Computed values

ZnAl2SiN4 in I-42m (on the lattice of ZnAl2GeN4) was studied in BEEF-vdW, where its lowest q = 0 optical phonon frequency ν_opt (minus sign if imaginary) equals 202.6 cm-1. Al₂In₃PSb₄ in R3m, rhombohedral was studied in PET-OMat-S (machine-learned potential), where its mean atomic volume equals 32 Å3/atom. Cs2AgAuTiS4 in C222 was studied in PBEsol, where its average electron effective mass equals 0.60 m₀. GaIn₃SbPAs₂ in Cm, monoclinic was studied in SevenNet-l3i5 (machine-learned potential), where its mean atomic volume equals 29 Å3/atom. NiWTi₂ in P4/mmm, tetragonal was studied in PET-OMat-S (machine-learned potential), where its compression modulus equals 164 GPa. Sr2CaF6 in Immm was studied in r2SCAN, where its static dielectric constant ε0 equals 7. ordered Si₀.₅Ge₀.₅ in P3m1, trigonal was studied in PBEsol, where its ρ equals 3.937 g/cm³, its avg. NN distance rNN equals 2.386 Å, its unit cell dimension a equals 3.903 Å, its unit-cell parameter c equals 12.88 Å and its mean distance between the silicon site and the 4 closest atoms equals 2.392 Å. ordered VW₀.₅Mo₀.₅ in Fm-3m, cubic (at 3 gigapascals) was studied in PBEsol, where its calculated bandgap equals 0.0 eV. Be3ZnSe4 in P-43m (+1% biaxial strain in the (110) plane) was studied in r2SCAN+D4, where its calculated smallest direct gap equals 3.088 eV. PtCaBr₆ in R-3, rhombohedral was studied in PBEsol (remark: without LO-TO splitting), where its highest-frequency Γ mode without LO–TO splitting equals 225 cm-1. ordered SrS₀.₅Te₀.₅ in R-3m, rhombohedral (at the lattice parameters of Ca₂STe) was studied in r2SCAN, where its avg. NN distance rNN equals 2.975 Å and its mean distance between the strontium site and the 6 closest atoms equals 3.027 Å. Within r2SCAN+rVV10, AuRhSc₂ in P4/mmm, tetragonal is found to have an E_form of -1.0 eV/atom. MgSrCs₂I₂Br₄ in I4/mmm, tetragonal (at the lattice parameters of Cs₂CaMgI₂Br₄) was studied in DD-r2SCANH, where its calculated bandgap equals 6.6 eV. Within r2SCAN, K4HClBr2 in P2/m (+1.5% biaxial strain in the (001) plane) is found to have a strain energy of 1.084 meV/atom and an avg. in-plane stress (+ = tension) of 0.356 GPa. Mg₄KPAs₂ in P4/mmm, tetragonal was studied in r2SCAN, where its E_form equals -0.8 eV/atom. ScTeH in P-6m2, hexagonal was studied in LDA, where its lowest q = 0 optical phonon frequency ν_opt (minus sign if imaginary) equals 226.4 cm-1. PdS2Cl6 in P-1 (at 4 GPa) was studied in HSE06+D3 (remark: without LO-TO splitting), where its highest-frequency Γ mode without LO–TO splitting equals 541 cm-1. Within PET-OMat-S (machine-learned potential), B₇NSb₆ in I-4m2, tetragonal is found to have a mean atomic volume of 16 Å3/atom. RuTa₂ in P4/mmm, tetragonal was studied in PBEsol, where its 300 K lattice-scattering resistivity in the basal plane equals 45.42 μΩ·cm, its phonon-limited electrical resistivity ρc at room temperature equals 79.70 μΩ·cm, its total EPC strength λ equals 0.774 and its 300 K electron mean free path equals 3.102 nm. MgBa₂S₂Br₂ in I4/mmm, tetragonal was studied in GLLB-SC, where its calculated bandgap equals 4.7 eV. Ga₂Cu₄Pt₅Ni in C2/m, monoclinic was studied in r2SCAN+SOC, where its mean atomic volume equals 13 Å3/atom. Within PET-OMat-S (machine-learned potential), MgZn3S2Te2 in R3m is found to have a single-crystal elastic constant C44 of 13.47 GPa, a ν (Hill average) of 0.319, a longitudinal wave velocity of the polycrystalline aggregate of 4.088 km s⁻¹, a transverse sound velocity vt of the polycrystalline aggregate of 2.109 km s⁻¹ and a ΘD (elastic) of 238.1 K. Within DD-RSH-CAM, ZnHfSiO5 in C2/c is found to have a calculated smallest direct gap of 7.706 eV. Within PBEsol, AlTi₄ in I4/m, tetragonal is found to have an E_form of -0.2 eV/atom. Within LDA, CdNaCsO₂ in C2/m, monoclinic (remark: doubtful: it includes the strain energy of another functional's geometry) is found to have an E_form of -1.4 eV/atom. Hf₅Ta₂ in I4/mmm, tetragonal was studied in PBEsol, where its mean atomic volume equals 20 Å3/atom. Within r2SCAN+SOC, AlGa₄N₃Sb₂ in R3m, rhombohedral is found to have an E_form of -0.4 eV/atom. Within PET-OMat-S+D3(BJ) (machine-learned potential), InSbS in C2/m is found to have a mean atomic volume of 28 Å3/atom. Within r2SCAN, brownmillerite In₂Sr₂O₅ in Ima2, orthorhombic (-1.6% strain applied along the [100] axis) is found to have a lowest q = 0 optical phonon frequency ν_opt (minus sign if imaginary) of 86.99 cm-1, a relative permittivity εr (electronic contribution, averaged over directions) of 3.860 and a directionally averaged long-wavelength refractive index of 1.965. InGa6Sb7 in R3m was studied in PET-OMAD-S (machine-learned potential), where its single-crystal elastic constant C44 equals 21.31 GPa, its ν (Hill average) equals 0.277, its HV (empirical estimate) equals 3.659 GPa, its longitudinal wave velocity of the polycrystalline aggregate equals 3.747 km s⁻¹, its transverse sound velocity vt of the polycrystalline aggregate equals 2.081 km s⁻¹ and its ΘD (elastic) equals 223.6 K. Within PBEsol, Ti₂Hf in P-6m2, hexagonal is found to have an E_form of 0.1 eV/atom. Within PBEsol, ordered Hf₀.₅Ti₀.₅Al in P4/mmm, tetragonal is found to have a DOS near EF (about ±0.2 eV) of 0.822 states/eV per atom, an average Fermi velocity of 4.073 10⁵ m/s, a modulus of rigidity (Hill average) of 68.12 GPa, a VRH Young's modulus of 171.4 GPa, a single-crystal elastic constant C11 of 175.6 GPa and a single-crystal elastic constant C12 of 92.14 GPa.